## low-cristobalite SiO2 (101) facet terminated by single silanols at 4.9/nm², C atom (in C9H23HfN2O; bonded to 2 H, N and C; one of 2 alike) of the adsorbed product of the step O-Hf(NEtMe)3* + iPrOH → O-Hf(NEtMe)2(OiPr)* + HNEtMe (earlier: Hf(NEtMe)4 binds at O-H and loses NEtMe as HNEtMe), adsorbed at a surface density of 0.61 × 10¹⁴ per cm²
r2SCAN ΔSCF on r2SCAN+rVV10 geometries results
remark: not checked against measurements; the product may have lower forms
ΔBE(C 1s) vs. gas-phase TEMAHf (reference C bonded to 2 H, N and C): -0.25 eV
initial-state part of the C 1s shift (relative to C bonded to 2 H, N and C in gaseous Hf(NEtMe)4): 0.35 eV
final-state (screening) part of the C 1s shift (relative to C bonded to 2 H, N and C in gaseous Hf(NEtMe)4): -0.60 eV